Q: What does HSE06-D3(BJ)//r2SCAN+rVV10 give for the reaction O-[C3H9Si]* + InCp → O-In* + [C3H9Si]C5H5 (InCp = (cyclopentadienyl)indium) at a full inhibitor layer of (dimethylamino)trimethylsilane (bound by SiMe3(NMe2) + H* → SiC3H9* + C2H7N; 2.5 per nm²) on OH-terminated amorphous HfO2 (6.7 OH nm⁻²) (1.19 nm² cell) (remark: not checked against measurements; a higher saddle may lie on the way; from a constrained structure, not a true saddle; one patch of a glass that a learned potential made)?
A: The transition-state level, with the zero of energy at the separated reactants is 2.08 eV and the ΔE‡ (from the adsorbed state) is 2.83 eV.

Q: What does r2SCAN+rVV10 give for the reaction [C6H6N]* + MoCl5 → Cl* + [C6H6N]MoCl4* at a full inhibitor layer of aniline (bound by aniline → C6H6N* + ½ H2; 3.7 per nm²) on clean Cu(110) (1.08 nm² cell) (remark: not checked against measurements; a lower path may exist; an unconfirmed saddle)?
A: The transition-state level, with the zero of energy at the separated reactants is -1.05 eV.

Q: What does optB88-vdW//r2SCAN+rVV10 give for the reaction [C4H9S]* + Al(iBu)3 → iBu* + [C4H9S]Al(iBu)2 (Al(iBu)3 = triisobutylaluminium) at a full inhibitor layer of butanethiol (bound by BuSH → C4H9S* + ½ H2; 5.7 per nm²) on clean Ru(0001) (1.57 nm² cell) (remark: not checked against measurements; a surface atom is drawn up, over an unknown barrier; an inhibitor lifts off the surface, over an unknown barrier; from a constrained structure, not a true saddle)?
A: The transition-state level, with the zero of energy at the separated reactants is 4.16 eV and the ΔE‡ (from the adsorbed state) is 5.14 eV.

Task: estimate the rev-vdW-DF2//r2SCAN+rVV10 result for the reaction AlCl3 → AlCl3* (between the inhibitors) at a full inhibitor layer of butanethiol (bound by BuSH → C4H9S* + ½ H2; 6.1 per nm²), less one molecule per cell, on clean W(110) (1.48 nm² cell) (remark: not checked against measurements; the inhibitors move aside, over an unknown barrier; the reference layer relaxed to a lower form; the top may be a constrained point on the way into the layer).
Answer: transition-state level, with the zero of energy at the separated reactants 0.48 eV and ΔE‡ (from the adsorbed state) 0.89 eV

Q: What does r2SCAN+rVV10 give for the reaction [C4H11Si]* + Ru(tmm)(CO)3 → [C4H11Si]Ru(tmm)(CO)2* + CO (Ru(tmm)(CO)3 = tricarbonyl(trimethylenemethane)ruthenium) at a full inhibitor layer of butylsilane (bound by SiH3(nBu) → SiC4H11* + ½ H2; 5.6 per nm²) on bare TiN(100) (1.78 nm² cell) (remark: not checked against measurements; from a constrained structure, not a true saddle; other bonds change too)?
A: The transition-state level, with the zero of energy at the separated reactants is 6.42 eV.